Simulation summary

[DFT (LDA)] Ti2MnTe6 in P-3m1, No. 164, neutral Mn_i, periodic cell with 36 atoms: density of states N(E) averaged over approximately E_F ± 0.4 eV = 0.665 states/eV per atom, near-E_F spin polarization = 5.33 %, net magnetic moment of the simulation cell (spin only) = 16.38 μB, largest local magnetic moment (spin contribution) = 4.058 μB
[MS0] Hf3Ta3NbC7 in P1, No. 1, B_C (site 4 of 7), 1 out of 14: density of states N(E) averaged over approximately E_F ± 0.4 eV = 0.253 states/eV per atom
[DFT-r2SCAN] PdAgS4 in P2/c, No. 13: density of states N(E) averaged over approximately E_F ± 0.4 eV = 0.512 states/eV per atom
[DFT-r2SCAN] TaNi4P2 in P42/mnm, No. 136: density of states N(E) averaged over approximately E_F ± 0.4 eV = 0.615 states/eV per atom
[DFT-r2SCAN] PdNi4In in F-43m, No. 216: density of states N(E) averaged over approximately E_F ± 0.4 eV = 1.083 states/eV per atom
[DFT-PBEsol] NbTi2Si3C6 in P3m1, No. 156: density of states N(E) averaged over approximately E_F ± 0.4 eV = 0.251 states/eV per atom
[HISS] MoPd4 in I4/m, No. 87, neutral Va_Mo, periodic cell with 30 atoms: density of states N(E) averaged over approximately E_F ± 0.4 eV = 0.545 states/eV per atom
[r2SCAN-L] Ca2Pt4AgGa3 in P-4m2, No. 115: density of states N(E) averaged over approximately E_F ± 0.4 eV = 0.363 states/eV per atom
[DFT-r2SCAN] GaB2As2Sb in Cm, No. 8 (remark: doubtful: the average over energy may be far from the value at the Fermi level itself, and can even change the other way): density of states N(E) averaged over approximately E_F ± 0.4 eV = 0.083 states/eV per atom
[DFT-HSE06] BaMgPt2Zn in I-4m2: density of states N(E) averaged over approximately E_F ± 0.4 eV = 0.284 states/eV per atom
[HSE12] Ta3Nb4N7 in Amm2, No. 38: density of states N(E) averaged over approximately E_F ± 0.4 eV = 0.027 states/eV per atom
[DFT-r2SCAN] Ba2SrReO6 in C2/m, No. 12: density of states N(E) averaged over approximately E_F ± 0.4 eV = 0.524 states/eV per atom
[HISS] Zr2O in P312, No. 149, neutral Va_Zr (site 1 of 2), periodic cell with 36 atoms: density of states N(E) averaged over approximately E_F ± 0.4 eV = 0.277 states/eV per atom
[DFT-HSE06] HfCrCo in Amm2, No. 38, Fe_Co (next to 2 Co, 4 Cr and 6 Hf), 1 out of 12: density of states N(E) averaged over approximately E_F ± 0.4 eV = 0.581 states/eV per atom
[BEEF-vdW] Mn2Ni5Si in Pbam: density of states N(E) averaged over approximately E_F ± 0.4 eV = 0.557 states/eV per atom, near-E_F spin polarization = -14.73 %, largest local magnetic moment (spin contribution) = 3.446 μB
[DFT-r2SCAN] Y6CuSe3S2 in C2/m: density of states N(E) averaged over approximately E_F ± 0.4 eV = 0.381 states/eV per atom
[r2SCAN+rVV10+SOC] Sn5Ge4Si3 in Cm, No. 8: density of states N(E) averaged over approximately E_F ± 0.4 eV = 0.126 states/eV per atom
[DFT-r2SCAN] La2AuAl7 in C222, No. 21: density of states N(E) averaged over approximately E_F ± 0.4 eV = 0.322 states/eV per atom
[DFT-r2SCAN] IrNi6Ag5 in Immm: density of states N(E) averaged over approximately E_F ± 0.4 eV = 0.918 states/eV per atom, near-E_F spin polarization = -56.93 %, largest local magnetic moment (spin contribution) = 0.902 μB
[DFT-PBEsol] A15 Mo3Al in Pm-3n, No. 223, Ru_Mo, 1 out of 24: density of states N(E) averaged over approximately E_F ± 0.4 eV = 0.479 states/eV per atom
[SCAN+rVV10] Zn2AlTe4 in P-42m: density of states N(E) averaged over approximately E_F ± 0.4 eV = 0.539 states/eV per atom
[DFT-r2SCAN] ordered Hf0.5Ti0.5Pd2Al in P-6m2, No. 187, Ga_Al, 1 out of 8: density of states N(E) averaged over approximately E_F ± 0.4 eV = 0.558 states/eV per atom
[DFT-PBEsol] Sr2Ga3 in C2/c, No. 15, Ge_Ga (site 3 of 3), 1 out of 18: density of states N(E) averaged over approximately E_F ± 0.4 eV = 0.571 states/eV per atom
[DFT-HSE06] SrHfSb2 in R-3m, No. 166: density of states N(E) averaged over approximately E_F ± 0.4 eV = 0.154 states/eV per atom
[DFT-PBEsol] AgAl5 in P3m1, neutral Al vacancy (site 2 of 10), 48-atom cell: density of states N(E) averaged over approximately E_F ± 0.4 eV = 0.373 states/eV per atom
[DFT (LDA)] Zr2N2Te in P-3m1, No. 164, neutral Va_Te, periodic cell with 30 atoms: density of states N(E) averaged over approximately E_F ± 0.4 eV = 0.211 states/eV per atom
[DFT-r2SCAN] Cd2YAg in Imm2, No. 44: density of states N(E) averaged over approximately E_F ± 0.4 eV = 0.405 states/eV per atom, Hill shear modulus = 24.27 GPa, modulus of elasticity (Hill average) = 65.61 GPa, Poisson's ratio from the Hill-averaged bulk and shear moduli = 0.352, polycrystalline P-wave velocity = 3.622 km/s, transverse wave speed c_T in a polycrystalline solid = 1.732 km/s
[DFT-r2SCAN] Mg2IrCuO6 in R3, No. 146, Cd_Cu, 1 out of 4: density of states N(E) averaged over approximately E_F ± 0.4 eV = 0.572 states/eV per atom
[DFT-PBEsol] HfPdCu in P4/nmm, No. 129, neutral H_i, periodic cell with 24 atoms: density of states N(E) averaged over approximately E_F ± 0.4 eV = 0.310 states/eV per atom
[DFT-r2SCAN] rhombohedral La2CoMnO6: density of states N(E) averaged over approximately E_F ± 0.4 eV = 0.277 states/eV per atom, near-E_F spin polarization = -99.25 %, largest local magnetic moment (spin contribution) = 2.753 μB
[MS-PBEl] FeCuGe4 in Fmmm, Cr substituting for Fe, 1 in 4: density of states N(E) averaged over approximately E_F ± 0.4 eV = 0.453 states/eV per atom
[DFT-HSE06] Co6Ni4ZnSi19 in C2: density of states N(E) averaged over approximately E_F ± 0.4 eV = 0.215 states/eV per atom